Computed values

According to ωB97M-V/SMD//B3LYP-D4, the third transition state in the aqueous cleavage of the Si-H bond of Si(OSiH3)3-H (a cluster model of silicon's native oxide) by OH⁻ with N(CH3)4⁺ (3 further explicit waters, etchant at 1 mol/L, its parts already together, associative path; at this point: H transfer) has an intrinsic atomic orbital partial charge on the central silicon atom of 1.93 e and a leaving H atom charge (IAO) of -0.65 e. According to r2SCAN+rVV10, an inhibitor layer of (dimethylamino)trimethylsilane (bound by SiMe3(NMe2) → SiC5H14N* + ½ H2) on bare Cu(110) slab (1.08 nm² cell, 0.9 molecules per nm²) has a ⟨d(C–Cu)⟩ for bonds to the surface of 2.12 Å, a ⟨d(N–Cu)⟩ for bonds to the surface of 2.09 Å, an average Bader partial charge of the largest surface-bound fragment of a molecule of -0.37 e and a Δμ per cell vs. the uninhibited surface (positive for positive end outward) of 0.58 e Å. According to CCSD(T)//ωB97X-D3(BJ), gaseous CoCl3 (name: cobalt trichloride) (remark: not checked against measurements) has a vertical ionisation energy (VIE) of 11.28 eV, a first adiabatic ionization energy (cation relaxes to a rearranged structure) of 10.87 eV, a vertical first electron affinity of 4.09 eV and an adiabatic electron affinity E_ea of 4.41 eV. According to ωB97M-V//ωB97X-D3(BJ), gaseous MnCp(OH) (name: (cyclopentadienyl)(hydroxo)manganese) (remark: not checked against measurements) has an AIE of 7.77 eV, a vertical first electron affinity of 0.16 eV, an adiabatic electron affinity E_ea of 0.39 eV and a VDE of the anion of 0.70 eV.